First-principles data

Within PBEsol ΔSCF on r2SCAN+rVV10 geometries, a Cl atom (in Cl3Si; bonded to Si, and to Hf of the surface; Cl-Si 2.15 Å, Cl-surface Hf 2.93 Å) of the adsorbed product of the step SiCl3* → SiCl2* + Cl* (earlier: Si2Cl6 dissociates at its bond to SiCl3; SiCl3 = trichlorosilyl) on clean monoclinic HfO2(-111) surface (coverage 0.76 per nm²) (remark: not checked against measurements; the product may have lower forms) is found to have a Cl 2p3/2 binding energy minus that of Cl bonded to Si in gaseous Si2Cl6 of -2.19 eV.
Within PBEsol ΔSCF on r2SCAN+rVV10 geometries, a Cl atom (bonded to Hf; one of 4 alike) of intact adsorbed HfCl4 on (101)-oriented α-cristobalite SiO2 with 4.9 × 10¹⁴ surface NH2 groups/cm² (coverage 0.61 per nm²) (remark: not checked against measurements; one of several forms of this termination; the surface is metastable, as it has a lower form) is found to have a Cl 2p3/2 binding energy minus that of Cl bonded to Hf in gaseous HfCl4 of -3.07 eV.
A Cl atom (bonded to C; one of 2 alike) of intact adsorbed CCl4 on pristine copper (111) substrate (coverage 1.14 per nm²) was studied in r2SCAN ΔSCF on r2SCAN+rVV10 geometries (remark: not checked against measurements; at best metastable, as a reacted form is lower; a charge-transfer final state, so the main line may lie higher), where its Cl 2p3/2 binding energy shift relative to Cl bonded to C in gas-phase CCl4 (work function of the adsorbate-free surface added) equals -1.97 eV and its Cl 2p3/2 BE shift due to final-state effects, referenced to Cl bound to C in CCl4 vapor (WF of the adsorbate-free surface added to the BE) equals -2.98 eV.
A Cl atom (in Cl4W; bonded to W; one of 3 alike) of the adsorbed product of the step WCl5 → WCl4* + Cl* on bare Pt(111) (coverage 0.94 per nm²) was studied in r2SCAN ΔSCF on r2SCAN+rVV10 geometries (remark: not checked against measurements; the program warned about the relaxation's electronic state; the product may have lower forms), where its Cl 2p3/2 binding energy shift relative to Cl bonded to H in gas-phase HCl (work function of the adsorbate-free surface added) equals -3.59 eV, its Cl 2p3/2 BE shift, initial-state part (adsorbate-free surface WF added, reference: Cl bonded to H in gas-phase HCl) equals 0.60 eV and its Cl 2p3/2 BE shift due to final-state effects, referenced to Cl bound to H in HCl vapor (WF of the adsorbate-free surface added to the BE) equals -4.19 eV.
Within HSE06 ΔSCF on r2SCAN+rVV10 geometries, a Cl atom (bonded to Ti; one of 4 alike) of intact adsorbed TiCl4 on AlN(10-10) with one NH2 on each surface Al atom and one H on each surface N atom (coverage 1.08 per nm²) (remark: not checked against measurements) is found to have a Cl 2p3/2 binding energy minus that of Cl bonded to Ti in gaseous TiCl4 of -3.66 eV.